Computed values

- Hf1 N2 Y1 (space group R3̄m, rhombohedral): hybrid DFT (HSE06) calculated E_gap 0.00 eV
- BaPtSn (space group P-6m2): DFT (r2SCAN) volume 30.1 A^3/atom
- Hf1 Mn1 Sb2 (space group P3̄m1, trigonal): DFT (LDA) N(E) within ~0.4 eV of EF 0.677 states/eV per atom, spin polarization P close to the Fermi level -9.39 %, largest local spin magnetic moment μ_spin 3.422 μ_B
- Hf1 Pd3 Se5 (space group R3, rhombohedral): DFT (PBEsol) volume 18.9 A^3/atom
- Al5 Rh1 Ti2 (space group Cmmm, orthorhombic): PET-MAD-S 1.6 (machine-learned potential) volume 15.0 A^3/atom
- Cu1 Mo1 Nb2 Ru4 (space group P4/mmm, tetragonal): hybrid DFT (HSE06) calculated E_gap 0.00 eV
- Be4 Cd1 S5 (space group I4̄m2, tetragonal): DFT (LDA) calculated E_gap 2.53 eV
- Al3 Ge1 Ni4 (space group Im3̄m, cubic): r²SCAN+rVV10 E_f -0.53 eV/atom
- tetragonal yttrium oxyfluoride (space group P4/nmm, tetragonal): DFT (PBEsol) one-third of the trace of the high-frequency dielectric tensor 3.454, mean long-wavelength refractive index 1.858, birefringence (ne − no) -0.132; vs observed: refractive index = 1.728 (tetragonal, at 589 nm, middle principal value)
- In4 S2 Se1 Te1 (space group R3m, rhombohedral): r²SCAN+D3(BJ) directionally averaged hole effective mass (harmonic mean) 0.347 m₀
- FeB-type hafnium monosilicide, [010]–[100] shear strain: +3.38%: DFT (r2SCAN) mean nearest-neighbour distance 2.547 Å, minimum distance from Si to its nearest neighbors 2.436 Å, distance from silicon to the furthest atom in its first coordination sphere 2.877 Å
- Hf1 S2 Te2 V1 (space group P3̄m1, trigonal): optB88-vdW magnetic moment per atom 0.22 μB per atom
- alpha-Bi2SeO5 (space group Aem2), +1.6% uniaxial strain along [001], other dimensions held: rVV10 strain energy Es 1.467 meV/atom, tension-positive uniaxial stress 1.775 GPa
- RbIrTe2 (space group P-3m1): PET-OMAD-S (machine-learned potential) C44 22.41 GPa, ν (Hill average) 0.271, longitudinal sound speed in the polycrystalline material 3.329 km/s, shear sound speed (polycrystalline) 1.866 km/s, Debye temperature from elastic constants 201.2 K
- Si2 Ti1 W2 Zr1 (space group P4mm, tetragonal): DFT (PBEsol) volume 16.2 A^3/atom
- Ag2ZnSnS4 (space group I-42m), +1% biaxial strain in the (001) plane: CAM-B3LYP frequency of the lowest Γ-point optical mode (negative values denote imaginary frequencies) 55.41 cm-1